Pt2AgSe4 in I41/amd, S substituting for Se, 1 in 16 / GFN1-xTB (tight binding) / electronic density of states near the Fermi level (within about 0.4 eV) 0.491 states/eV per atom
NiPd<sub>3</sub>Au<sub>2</sub>Zn<sub>2</sub> in Fmmm / WC / electronic density of states near the Fermi level (within about 0.4 eV) 0.769 states/eV per atom / spin polarisation of the electronic states near the Fermi level -27.95 % / largest atomic spin magnetic moment 0.431 Bohr magnetons
Sn<sub>3</sub>S<sub>4</sub>Se<sub>2</sub> in R3, 2D sheet, 1 layer / evGW0@r2SCAN / theoretical band gap 3.13 eV
Ba<sub>4</sub>PI<sub>5</sub> in C2/m, (100) slab, 10.1 Å film / optB88-vdW / ionization energy 4.77 eV
LiBa2AlS4 in P21/m / HSE06 / a-axis lattice constant 7.220 Å / unit cell dimension b 6.982 Å / c-axis lattice parameter 8.231 Å / theoretical density 3.647 g/cc / average nearest-neighbor distance 2.494 Å / lattice parameter β (conventional cell) 106.5 degrees
Y<sub>3</sub>AsTe<sub>2</sub> in P-3m1, neutral vacancy on the As sublattice (V<sub>As</sub>), 54-atom cell / HISS / electronic density of states near the Fermi level (within about 0.4 eV) 0.412 states/eV per atom
AlGeTe<sub>3</sub> in P-31m, 2D sheet, 2 layers / HISS / theoretical direct band gap 2.203 eV / m<sub>h</sub>* (harmonic average over directions) 0.237 m₀
Rh4NiIn5 in P4/mmm, (101) surface, 9.2 Å film / PBEsol / surface energy γ 1.93 J/m^2
Zr<sub>4</sub>Ag in I4/mmm, (001) slab, 10.6 Å film / PBEsol / work function 4.03 eV
TaNbNi<sub>2</sub>Al<sub>4</sub> in Cm / PET-OMat-S (machine-learned potential) / lowest q = 0 optical phonon frequency ν<sub>opt</sub> (minus sign if imaginary) 73.33 cm^-1
V<sub>3</sub>Al in Cmmm, neutral vacancy on the vanadium sublattice (v<sub>V</sub>) (next to 14 V), 36-atom cell / PBEsol / electronic density of states near the Fermi level (within about 0.4 eV) 1.157 states/eV per atom
Nb<sub>2</sub>W<sub>2</sub>O<sub>11</sub> in R-3m / HSE06+D3 / average volume per atom 15.6 Å^3/atom
Ta3W3Mo in Cm, neutral Ta vacancy (site 1 of 3), 28-atom cell / vdW-DF-cx / electronic density of states near the Fermi level (within about 0.4 eV) 0.677 states/eV per atom
RbKAlF<sub>5</sub> in Pmmm, neutral vacancy on the K sublattice (V<sub>K</sub>), 32-atom cell / r²SCAN / mean outward relaxation of the nearest neighbours around the defect 0.078 Å / largest displacement magnitude among host-lattice atoms 0.188 Å
Ba2Bi2O2Te3 in C2/m, (010) surface, 8.7 Å film / r²SCAN / ionization energy 4.36 eV
blue gold (AuIn<sub>2</sub>), substitutional Ni impurity at the In site (Ni<sub>In</sub>), 1 in 16 / r²SCAN / electronic density of states near the Fermi level (within about 0.4 eV) 0.416 states/eV per atom
Ag<sub>2</sub>In<sub>3</sub>Bi in Fmm2, neutral vacancy on the Bi sublattice (V<sub>Bi</sub>), 36-atom cell / HSE12s / electronic density of states near the Fermi level (within about 0.4 eV) 0.360 states/eV per atom
LaGe in Cmcm, (100) surface, 6.8 Å film / HSE06 / work function 3.45 eV
La<sub>2</sub>Pt<sub>3</sub>AgSn<sub>4</sub> in P-4m2, neutral vacancy on the Sn sublattice (V<sub>Sn</sub>) (site 1 of 3), 30-atom cell / r²SCAN / mean outward relaxation of the nearest neighbours around the defect 0.027 Å / largest displacement magnitude among host-lattice atoms 0.114 Å
Ga2GeS in I-42d, Si substituting for Ge, 1 in 8 / LDA / theoretical maximum bandgap in the neighbourhood of the Fermi energy 0.743 eV / theoretical E<sub>LUMO</sub> − E<sub>HOMO</sub> 0.743 eV
B<sub>2</sub>NP in Pmn2<sub>1</sub>, (100) slab, 12.9 Å film / r2SCAN+D3(BJ)-ATM / theoretical band gap 1.36 eV
CrVO4-type InPO<sub>4</sub> / HSE06 / theoretical maximum bandgap in the neighbourhood of the Fermi energy 4.480 eV / theoretical E<sub>LUMO</sub> − E<sub>HOMO</sub> 4.480 eV [experiment: band gap 3.8 eV]
MgSc<sub>2</sub>Ir in Fm-3m / BLYP (remark: doubtful: it includes the strain energy of another functional's geometry) / enthalpy of formation -0.67 eV per atom
Al2Se5 in C2/m / N12-SX (remark: doubtful) / m<sub>h</sub>* (harmonic average over directions) 0.844 m₀
Au2CuZn4 in R-3m, (0001) surface, 20.4 Å film / HSE06 / theoretical band gap 0.00 eV
Sc<sub>2</sub>HfIn in P4/mmm, substitutional Cd impurity at the Sc site (Cd<sub>Sc</sub>), 1 in 16 / GAM (remark: doubtful: it includes the strain energy of another functional's geometry) / energy of substitution 0.50 eV
KN<sub>2</sub>O<sub>2</sub>SF<sub>5</sub> in P2<sub>1</sub>/m, substitutional H impurity at the O site (H<sub>O</sub>) (2-fold site), 1 in 8 / r2SCAN+rVV10 / theoretical maximum bandgap in the neighbourhood of the Fermi energy 1.383 eV / theoretical E<sub>LUMO</sub> − E<sub>HOMO</sub> 1.383 eV
Ti<sub>2</sub>FeCoSb<sub>2</sub> in I-42d, (110) slab, 6.2 Å film / WC (remark: doubtful: it includes the strain energy of another functional's geometry) / surface energy γ 1.91 J/m^2
In<sub>3</sub>GaAl<sub>2</sub>N<sub>6</sub> in C2 / MS0 / theoretical band gap 1.33 eV
In<sub>2</sub>AsSb in Pmc2<sub>1</sub>, neutral interstitial O (O<sub>i</sub>), 32-atom cell, from the pure elements / LAK (remark: doubtful: it includes the strain energy of another functional's geometry) / formation energy -1.14 eV
La<sub>7</sub>Bi<sub>3</sub>N<sub>2</sub> in Cmmm, (010) slab, 12.7 Å film / PBEsol / surface energy γ 0.35 J/m^2
L10 CoNi in P4/mmm / PBEsol / electronic density of states near the Fermi level (within about 0.4 eV) 1.175 states/eV per atom / spin polarisation of the electronic states near the Fermi level -69.98 % / largest atomic spin magnetic moment 1.641 Bohr magnetons / mixing enthalpy (reference states: Ni and Co, both in space group Fm-3m) -4.065 meV atom⁻¹ [experiment: CoNi (Fm-3m): ordered moment 1.8 μB (for Co, neutron diffraction)]